DFT results

## film of Ru(0001) on Ga-terminated 211 MAX-type Ti2GaC(0001)
r2SCAN+rVV10 results
interfacial distance: 2.05 Å